rhombohedral Ca1 Gd1 P1 Te1 [#160] by SevenNet-0 (machine-learned potential) => bulk modulus 53 GPa
hexagonal As1 C2 Hg1 Nb4 [#187] by PET-OMAD-S (machine-learned potential) => bulk modulus 177 GPa
rhombohedral Be2 F8 Na2 Sr1 [#166] by SevenNet-0+D3(BJ) (machine-learned potential) => bulk modulus 54 GPa
orthorhombic Al2 Hf1 O6 Pb1 [#38] by SevenNet-l3i5 (machine-learned potential) => bulk modulus 140 GPa
tetragonal Pd1 Ta4 [#87] by EAM (force field) => bulk modulus 177 GPa
NaO2Cl [C2/c] by MACE-MPA-0 (machine-learned potential) => bulk modulus 22 GPa
trigonal Al2 C2 Nb1 Zr3 [#156] by r²SCAN => bulk modulus 142 GPa
tetragonal Ga1 Pd5 Zr1 [#123] by PET-OMat-S (machine-learned potential) => bulk modulus 147 GPa
Sn2Cd2Se3Te [C2/m] by r²SCAN => bulk modulus 55 GPa
tetragonal Mg1 Y2 [#139] by SevenNet-0 (machine-learned potential) => bulk modulus 42 GPa
monoclinic C2 Hf1 Ta3 [#12] by PET-MAD-S 1.6 (machine-learned potential) => bulk modulus 216 GPa
tetragonal Al5 Co1 Pt4 [#123] by r²SCAN => bulk modulus 197 GPa